Computed values

SrIr4SnP2 (P4/mmm)
functional: r2SCAN
mean Bader basin volume (Sr): 17.7 Å³
mean Bader basin volume (Ir): 20.3 Å³
mean Bader basin volume (Sn): 15.4 Å³
mean Bader basin volume (P): 16.8 Å³

Sc4RuGa3 (Pmm2)
functional: r2SCAN
mean Bader basin volume (Sc): 12.2 Å³
mean Bader basin volume (Ru): 27.4 Å³
mean Bader basin volume (Ga): 25.1 Å³